Computed values

At the TM level, a Sb_Te center (6-fold site) in Te₄O₉ [R3̄] (1/8 substitution) (remark: doubtful) shows a total magnetic moment per cell of 0.999 Bohr magnetons.
At the r²SCAN+D3(BJ) level, As substituting for O in rock-salt BaO [Fm-3m] (1 in 16) shows a total magnetic moment per cell of 1 Bohr magnetons and a highest spin moment of any atom of 0.536 Bohr magnetons.
According to mBEEF, a neutral v_Cs center (11-fold site) in Cs₄BeP₂ [R3̄m] (calculated in a cell of 28 atoms) has a total magnetic moment per cell of 1 Bohr magnetons and a highest spin moment of any atom of 0.059 Bohr magnetons.
At the r²SCAN+D3(BJ)-ATM level, a neutral v_Al center (site 3 of 4) in GaAl₄B₃N₈ [Cm] (calculated in a cell of 48 atoms) shows a total magnetic moment per cell of 3 Bohr magnetons and a highest spin moment of any atom of 0.577 Bohr magnetons.
At the DFT (LDA) level, a Ti_Bi center (next to 6 Te) in Bi₂Sb₄Se₃Te₆ [P3m1] (1/6 substitution) (remark: doubtful: the moment doesn't fit the electron count, so bands are partly filled on this k-mesh) shows a total magnetic moment per cell of 0.784 Bohr magnetons and a highest spin moment of any atom of 0.653 Bohr magnetons.
According to r²SCAN+rVV10, a Fe_Li center (site 1 of 2) in hexagonal LiO (1/36 substitution) has a total magnetic moment per cell of 3 Bohr magnetons and a highest spin moment of any atom of 3.378 Bohr magnetons.
According to DFT-PBEsol, a Hf_Y center in beta-Y₂Si₂O₇ (1/6 substitution) has a total magnetic moment per cell of 0.924 Bohr magnetons and a highest spin moment of any atom of 0.421 Bohr magnetons.
At the DFT-PBEsol level, Cu substituting for Ti in TiO2-II [Pbcn] (6.25% Cu) shows a total magnetic moment per cell of 1 Bohr magnetons and a highest spin moment of any atom of 0.418 Bohr magnetons.
According to DFT-PBEsol, a neutral In vacancy (6-fold site) in CdZnIn4O8 [R3m] (28-atom cell) has a total magnetic moment per cell of 3 Bohr magnetons and a highest spin moment of any atom of 0.503 Bohr magnetons.
According to DFT-PBEsol, a P_Te center (next to 6 Ca) in SrCa₂Te₃ [P3̄m1] (16.7% P doping) (remark: doubtful: the moment doesn't fit the electron count, so bands are partly filled on this k-mesh) has a total magnetic moment per cell of 0.833 Bohr magnetons and a highest spin moment of any atom of 0.458 Bohr magnetons.
At the PBEsol+D3(BJ) level, a Hg_Al center (site 4 of 4) in Ga₂Al₄P₃As₃ [P3m1] (1/16 substitution) (remark: doubtful: the moment doesn't fit the electron count, so bands are partly filled on this k-mesh) shows a total magnetic moment per cell of 0.556 Bohr magnetons and a highest spin moment of any atom of 0.053 Bohr magnetons.
According to DFT (r2SCAN), a Cd_Si center in SiO₂ [I4̄2d] (1/16 substitution) has a total magnetic moment per cell of 2 Bohr magnetons and a highest spin moment of any atom of 0.318 Bohr magnetons.
At the r²SCAN+rVV10 level, Pb substituting for V in alpha-V2O5 [Pmmn] (1 in 8) shows a total magnetic moment per cell of 1 Bohr magnetons and a highest spin moment of any atom of 0.860 Bohr magnetons.
At the DFT-PBEsol level, a Co_Bi center in Bi₂Si₃O₉ [P6₃/m] (1/4 substitution) shows a total magnetic moment per cell of 4.002 Bohr magnetons and a highest spin moment of any atom of 2.847 Bohr magnetons.
At the DFT (r2SCAN) level, a neutral Cuᵢ center in ScAgP₂O₇ [C2] (calculated in a cell of 33 atoms) (remark: doubtful) shows a total magnetic moment per cell of 0.333 Bohr magnetons and a highest spin moment of any atom of 0.058 Bohr magnetons.
According to DFT-PBEsol, a neutral v_Zn center in Sr₂MnZnO₂S₂ [Cm] (calculated in a cell of 32 atoms) has a total magnetic moment per cell of 0.000 Bohr magnetons and a highest spin moment of any atom of 3.461 Bohr magnetons.
According to DFT-PBEsol, an Al_Si center (6-fold site) in Sn₂GeSi₃N₈ [C2/m] (1/6 substitution) (remark: doubtful: the moment doesn't fit the electron count, so bands are partly filled on this k-mesh) has a total magnetic moment per cell of 0.636 Bohr magnetons and a highest spin moment of any atom of 0.089 Bohr magnetons.
At the MS1 level, a Na_Ba center (site 2 of 2) in Ba₃HfSn₂O₉ [P3̄m1] (1/9 substitution) (remark: doubtful) shows a total magnetic moment per cell of 1 Bohr magnetons.
At the DFT-PBEsol level, a N_O center (site 2 of 3) in LiTaO₃ [P1̄] (1/18 substitution) shows a total magnetic moment per cell of 1 Bohr magnetons and a highest spin moment of any atom of 0.592 Bohr magnetons.
At the r²SCAN+D3(BJ) level, an Ir_Si center in orthorhombic SiSe₂ [Ibam] (1/12 substitution) shows a total magnetic moment per cell of 1 Bohr magnetons and a highest spin moment of any atom of 0.433 Bohr magnetons.
According to r²SCAN+rVV10, a Mn_Cd center in CdAs₂ [I4₁22] (1/16 substitution) has a total magnetic moment per cell of 5 Bohr magnetons and a highest spin moment of any atom of 4.479 Bohr magnetons.
According to DFT (LDA), N substituting for O (site 1 of 7) in Al2Ti2GeO9 [C2/m] (1 in 18) has a total magnetic moment per cell of 1 Bohr magnetons and a highest spin moment of any atom of 0.758 Bohr magnetons.
According to DFT (r2SCAN), a Te_S center (4-fold site) in MgV₄S₈ [F4̄3m] (1/32 substitution) has a total magnetic moment per cell of 24 Bohr magnetons and a highest spin moment of any atom of 1.601 Bohr magnetons.
According to hybrid DFT (HSE06), an Ag_Hg center in HgZn₂S₂Se [P3m1] (1/4 substitution) (remark: doubtful) has a total magnetic moment per cell of 0.000 Bohr magnetons and a highest spin moment of any atom of 0.000 Bohr magnetons.
According to DFT-PBEsol, a neutral Zn vacancy (site 3 of 4) in Zn7SSe6 [Imm2] (28-atom cell) (remark: doubtful) has a total magnetic moment per cell of 0.249 Bohr magnetons and a highest spin moment of any atom of 0.069 Bohr magnetons.
At the vdW-DF-cx level, an Ir_Nb center in fergusonite LaNbO₄ (1/4 substitution) shows a total magnetic moment per cell of 1.997 Bohr magnetons and a highest spin moment of any atom of 1.024 Bohr magnetons.
According to hybrid DFT (HSE06), a Nb_W center in a sheet of Ag₂WSe₄ (1/4 substitution) (remark: doubtful) has a total magnetic moment per cell of 1 Bohr magnetons.
At the r²SCAN+rVV10 level, a Pb_Sc center (site 2 of 3) in Sc₃InAl₂N₆ [Pm] (1/12 substitution) shows a total magnetic moment per cell of 1 Bohr magnetons and a highest spin moment of any atom of 0.182 Bohr magnetons.
According to vdW-DF, a Re_Si center (site 1 of 2) in α-Si₃N₄ (1/12 substitution) has a total magnetic moment per cell of 1 Bohr magnetons and a highest spin moment of any atom of 0.677 Bohr magnetons.
According to PBEsol+SOC, a neutral v_Ga center (site 1 of 6) in Ga₆N₄PAs [P3m1] (calculated in a cell of 36 atoms) (remark: doubtful: the moment doesn't fit the electron count, so bands are partly filled on this k-mesh) has a total magnetic moment per cell of 1.762 Bohr magnetons, a highest spin moment of any atom of 0.328 Bohr magnetons and a largest magnitude of the atomic orbital moment μ_L of 0.000 Bohr magnetons.
At the r²SCAN+rVV10 level, NaAgMnTe₂ [P3m1] shows a total magnetic moment per cell of 30 Bohr magnetons and a highest spin moment of any atom of 4.561 Bohr magnetons.
At the optB88-vdW level, a Pd_Sc center in thortveitite (Sc₂Si₂O₇) [C2/m] (16.7% Pd doping) shows a total magnetic moment per cell of 1 Bohr magnetons and a highest spin moment of any atom of 0.586 Bohr magnetons.